Computed values

Ir(111) on Hf-ended SrHfO3(101) (orthorhombic perovskite structure) | r²SCAN+rVV10 with HSE06 band edges | Schottky barrier to the conduction band 3.14 eV
Hf3Lu on amorphous SiO2 | r²SCAN with HSE06 band edges (remark: a learned potential made the glass; doubtful) | Schottky barrier to the valence band 5.82 eV